Q: What does HSE06 with spin-orbit coupling where it matters, averaged at 300 K, over all directions give for ordered ZnSe0.875S0.125 [F-43m] (carriers: both)?
A: The ⟨m_h*⟩ (HSE06) is 0.69 m_e.